S diffusion along the coincident-site Cu(111)/Al2O3(0001) heterointerface (Al-terminated α-Al2O3), 13:4 coincidence cell, rotation angle 13.9°, Al2O3 strained by -4.2% and -4.2% | RPBE (remark: the same calculation in r2SCAN missed its lab check; an idealized interface; metastable, as the host can rebuild around the defect; the cell's two interfaces act on each other across the thin layer) | energy change on segregation from the lowest-energy site in bulk Cu (negative if energetically favourable): -1.37 eV
sulfur diffusion along the coincidence-site-lattice interface between copper (111) and nitrogen-terminated TiN(111), 4:3 coincidence cell, rotation angle 30°, TiN strained by -2.4% and -2.4% | DFT-PBEsol (remark: the same calculation in r2SCAN missed its lab check; an idealized interface) | energy change on segregation from the lowest-energy site in bulk Cu (negative if energetically favourable): -0.02 eV
diffusion of C along the Σ9 (221)[1-10] symmetric tilt grain boundary of fcc Cu | DFT-r2SCAN (remark: this method missed its lab check) | energy change on segregation from the lowest-energy site in bulk Cu (negative if energetically favourable): -0.70 eV
P interface diffusion at the Cu(111) ∥ β-Si3N4(0001) CSL interface, 9:1 coincidence cell, rotation angle 0°, Si3N4 strained by -0.3% and -0.3% | DFT-r2SCAN (remark: this method missed its lab check; an idealized interface) | energy change on segregation from the lowest-energy site in bulk Cu (negative if energetically favourable): -0.53 eV
C diffusion along the coincidence interface of Cu(111) with two sheets of graphene, matched at 12:13 surface cells, rotated by 16.1°, graphene strained by -1.5% and -1.5% | r2SCAN+rVV10 (remark: the same calculation in r2SCAN missed its lab check; an idealized interface) | energy change on segregation from the lowest-energy site in bulk Cu (negative if energetically favourable): -0.25 eV
Zr diffusion along the Cu(111)/Ta-terminated WC-type TaN(0001) coincidence interface, 4:3 coincidence cell, rotation angle 30°, TaN strained by -0.6% and -0.6% | DFT-r2SCAN (remark: this method missed its lab check; an idealized interface) | energy change on segregation from the lowest-energy site in bulk Cu (negative if energetically favourable): -0.26 eV
H diffusion along the coincidence interface of Cu(111) with N-terminated wurtzite AlN(000-1), matched at 13:9 surface cells, rotated by 13.9°, AlN strained by -2.2% and -2.2% | DFT-PBEsol (remark: the same calculation in r2SCAN missed its lab check; an idealized interface; some host atoms leave their sites in the lowest form; the cell's two interfaces act on each other across the thin layer) | energy change on segregation from the lowest-energy site in bulk Cu (negative if energetically favourable): -0.94 eV